DFT results

* GeSe2 (I-42d): perturbation theory (r2SCAN) ε_∞ used in AMSET 6.5
* Ba3Sc2O6 (I4/mmm): perturbation theory (r2SCAN) ε_∞ used in AMSET 4.0